First-principles data

Q: What does r2SCAN give for the point defect H_i in orthorhombic Y2Zr3Pt3 (Cmcm, no. 63)?
A: The binding energy for single-H insertion is 1.02 eV, the V(host + one H atom) − V(host) is 1.0 Å3 and the change in total magnetic moment of the cell on adding one H atom is 0.00 Bohr magnetons.

Task: estimate the VASP (HSE06 on PBE+U geometries) result for Al14Ga20In2N36 doped with mercury.
Answer: hole capture barrier height 0.584 eV and radiative electron-capture coefficient Cn 0.296 10⁻¹³ cm³/s

Q: What does r2SCAN give for orthorhombic Rh2InSn3 (Cmmm, no. 65)?
A: The formation energy from the elements is -0.4 eV per atom.

Task: estimate the HSE06 result for orthorhombic Cs2PtAs2 (Cmcm, no. 63).
Answer: calculated smallest valence-to-conduction band separation at the same k-point 1.60 eV

Q: What does r2SCAN+rVV10 give for rucklidgeite (PbBi2Te4)?
A: The formation energy from the elements is -0.3 eV per atom.
In the lab, it shows a formation enthalpy of -150 kJ/mol.

Task: estimate the PBEsol interface lineup with HSE06 oxide band edges result for TiC on 1.8 nm HfO2 and 0.74 nm SiO2, oxygen plane with 1 N.
Answer: EWF 3.84 eV

Q: What does VASP (PBEsol) give for silicon (dopant: gallium, concentration: 10^18.7 atoms/cm³, growth temperature: 1200 °C)?
A: The log10 of the hole concentration in cm⁻³ is 18.70, the compensating charge density (log10 of the value in cm⁻³) is 13.52, the common logarithm of the solubility per cubic centimeter is 20.35 and the μ − μ_sat is -0.547 eV.

Task: estimate the r2SCAN+rVV10 result for monoclinic KLi2(OH)3 (P21/m, no. 11).
Answer: volume per atom 9 A^3/atom

Task: estimate the HSE06 result for Ba2InSbTe5 (Cmc21).
Answer: calculated E_gap 1.2 eV

Q: What does PBE give for rhombohedral Rb3Ba5Au10Sn2(0001) (R-3m, no. 166)?
A: The surface formation energy is 0.1 J/m2.

Task: estimate the r2SCAN+rVV10 result for TlLaTeSe (P3m1).
Answer: formation energy from the elements -1.4 eV per atom

Task: estimate the VASP (PBE, half hole) result for the NC–Si–Si–Br dimer with O inserted into the dimer bond (+1.5% applied strain).
Answer: N 1s binding energy shift -1.08 eV and right-atom Si 2p core level shift 1.47 eV

Q: What does r2SCAN+rVV10 give for tetragonal La3SbAs2 (P4/nmm, no. 129)?
A: The volume per atom is 31 A^3/atom.

Task: estimate the r2SCAN+rVV10 result for seligmannite (PbCuAsS3).
Answer: formation energy from the elements -0.4 eV per atom

Task: estimate the r2SCAN result for Ac2Rh5B4 (Fmmm).
Answer: volume per atom 15 A^3/atom

Task: estimate the r2SCAN result for CeCu2O3 (P63cm).
Answer: magnetic moment per atom 0.0 μB/atom